formula  space group  system  theory  remark  ⁹¹Zr quadrupole coupling constant CQ [MHz]
monoclinic zirconium dioxide  No. 14  magnesium dopant on a zirconium site neighboring a tantalum dopant on a zirconium site (Mg_Zr–Ta_Zr), charge -2, spin 1/2, about C1 symmetry, nucleus: Zr with 7 O at 1.98 to 2.37 Å, 3.87 Å from the atom with the most spin  PBEsol on HSE06 geometries  not checked against measurements  -31.9